Calculated properties

When the reaction O-H* + InEt3 → O-InEt2* + C2H6 (first ligand exchange) on α-cristobalite SiO2(101) with 4.9 single silanols per nm² (1.63 nm² cell) is calculated with transition-state theory on HSE06-D3(BJ)//r²SCAN+rVV10 (remark: r2SCAN+rVV10 missed its lab check on barriers), the log10 of the first-order rate constant in s⁻¹ for barrier crossing from the adsorbed state at 100 °C is 5.6, the log10 of the first-order rate constant in s⁻¹ for barrier crossing from the adsorbed state at 200 °C is 7.0, the log10 of the first-order rate constant in s⁻¹ for barrier crossing from the adsorbed state at 300 °C is 8.0 and the log10 of the first-order rate constant in s⁻¹ for barrier crossing from the adsorbed state at 400 °C is 8.6.
When the etch step (*N)2(*NH)Si(OCH3) + HF(g) → (*N)2(*NH)SiF + CH3OH(g) (HF replacing OCH3) on β-Si3N4(0001) with 6.0 NH2 and 6.0 NH per nm² (1.50 nm² cell) is calculated with transition-state theory on rev-vdW-DF2//r²SCAN+rVV10 (remark: r2SCAN+rVV10 missed its lab check on barriers), the base-10 logarithm of the first-order rate constant in s⁻¹ for reaction of the adsorbed reactant at 25 °C is -21.3, the base-10 logarithm of the first-order rate constant in s⁻¹ for reaction of the adsorbed reactant at 250 °C is -7.1 and the base-10 logarithm of the first-order rate constant in s⁻¹ for reaction of the adsorbed reactant at 600 °C is 0.5.
When the reaction PHC(CH3)3* → PH2* + CH2C(CH3)2(g) (β-hydride elimination; the group's β H atom goes to the P atom that bore the alkyl) at the two atoms of one dimer (Si-PHC(CH3)3 and Si-H) on otherwise hydrogen-covered silicon (001)-(2×1) surface (surface cell area 2.36 nm²) is calculated with transition-state theory on ωB97M-V//r²SCAN+rVV10 (remark: not checked against measurements; a lower path may exist; a structure isn't fully relaxed), the base-10 logarithm of the barrier-crossing rate constant in s⁻¹ at 400 °C is -7.5, the base-10 logarithm of the barrier-crossing rate constant in s⁻¹ at 600 °C is -2.4, the base-10 logarithm of the barrier-crossing rate constant in s⁻¹ at 800 °C is 0.8 and the base-10 logarithm of the barrier-crossing rate constant in s⁻¹ at 1000 °C is 3.0.
We ran transition-state theory on RPBE//r²SCAN+rVV10 on the reaction Cl* + H* → HCl(g) (recombinative desorption) at the two atoms of one dimer (Ge-Cl and Ge-H) on otherwise clean Si(001)-2×1, with its top three layers of Ge (surface cell area 2.36 nm²) (remark: r2SCAN+rVV10 missed its lab check on barriers) and found that its base-10 logarithm of the barrier-crossing rate constant in s⁻¹ at 400 °C is 2.8, its base-10 logarithm of the barrier-crossing rate constant in s⁻¹ at 600 °C is 5.2, its base-10 logarithm of the barrier-crossing rate constant in s⁻¹ at 800 °C is 6.7 and its base-10 logarithm of the barrier-crossing rate constant in s⁻¹ at 1000 °C is 7.8.
When the etch step (*Ge)(*GeH)2Ge(OH) + H2O(g) + H2O(g) → (*Ge)(*GeH)Ge(OH)2 + *GeH2 + H2O(g) (H2O breaking the Ge-Ge chain bond, with a second H2O as the proton's relay) on Ge(110) with a monolayer of H (one on each outermost Ge atom) (1.36 nm² supercell) is calculated with transition-state theory on HSE06-D3(BJ)//r²SCAN+rVV10 with a ωB97M-V cluster correction (remark: r2SCAN+rVV10 missed its lab check on barriers; a lower path may exist), the base-10 logarithm of the first-order rate constant in s⁻¹ for reaction of the adsorbed reactant at 25 °C is -29.3, the base-10 logarithm of the first-order rate constant in s⁻¹ for reaction of the adsorbed reactant at 250 °C is -11.9 and the base-10 logarithm of the first-order rate constant in s⁻¹ for reaction of the adsorbed reactant at 600 °C is -2.7.
When the reaction GaCl3(g) → GaCl2* + Cl* (dissociative adsorption; GaCl2 goes to the As atom and Cl to the Ga atom) at two bonded surface atoms (bare Ga and bare As) on clean GaAs(111)A-2×2 (1.66 nm² cell) is calculated with transition-state theory on ωB97M-V//r²SCAN+rVV10 (remark: r2SCAN+rVV10 missed its lab check on barriers), the log₁₀ of the first-order rate constant for reaction from the adsorbed state, in s⁻¹, at 400 °C is 11.2, the log₁₀ of the first-order rate constant for reaction from the adsorbed state, in s⁻¹, at 550 °C is 11.4 and the log₁₀ of the first-order rate constant for reaction from the adsorbed state, in s⁻¹, at 700 °C is 11.6.
We ran transition-state theory on rev-vdW-DF2//r²SCAN+rVV10 on the reaction O-H* + [Cu(iPr-amd)]2 → O-Cu2(iPr-amd)* + HiPr-amd (first ligand exchange; iPr-amd = N,N'-diisopropylacetamidinato) on hydroxylated α-Al2O3(0001) with 15.3 bridging OH/nm² (surface cell area 1.37 nm²) (remark: r2SCAN+rVV10 missed its lab check on barriers) and found that its log₁₀ of the first-order rate constant for reaction from the adsorbed state, in s⁻¹, at 100 °C is -7.8, its log₁₀ of the first-order rate constant for reaction from the adsorbed state, in s⁻¹, at 200 °C is -3.5, its log₁₀ of the first-order rate constant for reaction from the adsorbed state, in s⁻¹, at 300 °C is -0.7 and its log₁₀ of the first-order rate constant for reaction from the adsorbed state, in s⁻¹, at 400 °C is 1.2.